Computed values

amorphous ternary oxide containing indium and gallium in a mole ratio of 3 to 1, Ga atom (bonded to 4 O; 3.40 Å from the defect) at an O vacancy holding one H (charge -1; as H on metal; the missing O was bonded to 3 In and 1 Ga; nearest metals Ga at 1.6 Å, In at 2.3 Å, In at 2.6 Å, In at 3.0 Å and In at 3.6 Å) / HSE06 on r2SCAN geometries (remark: such values missed their lab check; a learned potential made the glass; it may ionize in a larger cell; metals trap two of the electrons, and in HSE06 such forms are almost never as stable as charge +1) / quadrupole coupling C_Q of ⁷¹Ga: 11.4 MHz
amorphous In-Ga-Zn-O (In:Ga:Zn = 1:3:2), Ga atom (bonded to 4 O; 2.77 Å from the defect) at an O vacancy (charge +2; the missing O was bonded to 1 In, 1 Ga and 1 Zn; nearest metals Zn at 1.7 Å, Ga at 2.0 Å, In at 2.3 Å, Ga at 2.6 Å and Ga at 2.8 Å) / HSE06 on r2SCAN geometries (remark: such values missed their lab check; a learned potential made the glass) / quadrupole coupling C_Q of ⁷¹Ga: -18.6 MHz
a-InGaZnO4 (cooling rate 270 K/ps), Ga atom (bonded to 5 O at 1.91 to 1.98 Å), defect-free, quenched sample 5 / LAK on r2SCAN geometries (remark: such values missed their lab check; a learned potential made the glass) / quadrupole coupling C_Q of ⁷¹Ga: 20.3 MHz
amorphous In-Ga-Zn oxide (In:Ga:Zn = 1:4:1), Ga atom (bonded to 4 O at 1.79 to 1.86 Å), defect-free, quenched sample 2 / r²SCAN (remark: such values missed their lab check; a learned potential made the glass; the sign means little, as η is near 1) / quadrupole coupling C_Q of ⁷¹Ga: -17.7 MHz / field-gradient asymmetry η: 0.97
amorphous In-Ga oxide (In:Ga = 1:2), Ga atom (bonded to 4 O; 3.50 Å from the defect) at interstitial H (charge -1; as H on metal; nearest metals Ga at 1.8 Å, In at 1.9 Å, In at 2.7 Å, Ga at 2.9 Å and Ga at 3.4 Å) / HSE06 on r2SCAN geometries (remark: such values missed their lab check; a learned potential made the glass; usually not the lowest form at this charge; the sign means little, as η is near 1) / quadrupole coupling C_Q of ⁷¹Ga: 21.1 MHz
amorphous In-Ga-Zn-O (In:Ga:Zn = 3:1:2), Ga atom (bonded to 5 O; 3.95 Å from the defect) at an O vacancy holding one H (charge -1; as H on metal; the missing O was bonded to 2 In, 1 Ga and 1 Zn; nearest metals Zn at 1.9 Å, Ga at 2.0 Å, In at 2.1 Å, In at 2.4 Å and Ga at 3.4 Å) / LAK on r2SCAN geometries (remark: such values missed their lab check; a learned potential made the glass; it may ionize in a larger cell; metals trap two of the electrons, and in HSE06 such forms are almost never as stable as charge +1) / quadrupole coupling C_Q of ⁷¹Ga: -23.0 MHz
amorphous-phase Ga2O3, Ga atom (bonded to 5 O; 3.86 Å from the defect) at an O vacancy (charge 0; the missing O was bonded to 3 Ga; nearest metals Ga at 1.5 Å, Ga at 1.7 Å, Ga at 2.0 Å, Ga at 2.8 Å and Ga at 3.1 Å) / r²SCAN (remark: such values missed their lab check; a learned potential made the glass; the sign means little, as η is near 1) / quadrupole coupling C_Q of ⁷¹Ga: -14.0 MHz / field-gradient asymmetry η: 0.99
amorphous ternary oxide containing gallium and zinc in a mole ratio of 5 to 1, Ga atom (bonded to 5 O; 3.88 Å from the defect) at an O vacancy holding one H (charge -1; as H on metal; the missing O was bonded to 2 Ga and 1 Zn; nearest metals Ga at 1.2 Å, Ga at 1.8 Å, Zn at 2.5 Å, Ga at 3.3 Å and Ga at 3.3 Å) / r²SCAN (remark: such values missed their lab check; a learned potential made the glass; metals trap two of the electrons, and in HSE06 such forms are almost never as stable as charge +1) / quadrupole coupling C_Q of ⁷¹Ga: 8.8 MHz / field-gradient asymmetry η: 0.75